Within rMS-RPBEl, a 2D slab of WSnS4 [Cm] (thickness 1 layer) is found to have an E_vac − EF of 5.8 eV.
the Pd4Au3(001) surface [Immm] (9.9 Å thick film) was studied in PBEsol, where its E_vac − EF equals 4.9 eV.
Within SOGGA, the (010) surface of La6ZnIn5 [Cmmm] (16.4 Å film) (remark: doubtful: the cells may differ in a second way, such as a distortion that only some of them made, so their differences needn't come from the stated change) is found to have an E_vac − EF of 3.0 eV.
The (111) surface of Ti6Sn2O [Fm-3m] (19.1 Å film) was studied in r2SCAN+D3(BJ), where its E_vac − EF equals 4.3 eV.
Within r2SCAN, the (100) surface of Cu2FeSnS4 [I-42m] (5.4 Å film) (remark: not the ground state) is found to have an E_vac − EF of 5.6 eV.
the Mg3La3Ir2Au(10-10) surface [P-62m] (13.1 Å thick film) was studied in PBEsol, where its E_vac − EF equals 2.6 eV.
The (001) surface of W3GaAl3Ge2 [C2] (13.3 Å film) was studied in PBEsol, where its E_vac − EF equals 4.4 eV.
Within r2SCAN, the TiTa2Ru4Al(11-20) surface [R-3m] (4.3 Å thick film) is found to have an E_vac − EF of 4.5 eV.
the Mg2GaGe(010) surface [P2_1/m] (6.0 Å thick film) was studied in SOGGA, where its E_vac − EF equals 4.1 eV.
the Zr4SnC2Se(11-20) surface [P-6m2] (5.1 Å thick film) was studied in HSE06, where its E_vac − EF equals 3.3 eV.
the Hf4MoPd(110) surface [P4/mmm] (7.0 Å thick film) was studied in optB88-vdW, where its E_vac − EF equals 4.4 eV.
Within HSE06, the (100) surface of Pd5Au [C2/m] (4.5 Å film) is found to have an E_vac − EF of 5.3 eV.
Within LDA, the (001) surface of Zr3Zn2O [P4132] (5.4 Å film) is found to have an E_vac − EF of 3.7 eV.
Within r2SCAN, the (11-20) surface of In3GaN4 [R-3m] (4.8 Å film) (remark: doubtful) is found to have an E_vac − EF of 4.7 eV.
Within MS1, the Nb2ZnAl3(10-10) surface [P6_3/mmc] (13.3 Å thick film) is found to have an E_vac − EF of 4.1 eV.
Within LDA, a (010) film of VRh5 (about 11 Å thick) is found to have an E_vac − EF of 5.1 eV.